First-principles data

La13Nd6O28 (R3m)
functional: r2SCAN meta-GGA
average volume per atom: 16.2 Å³/atom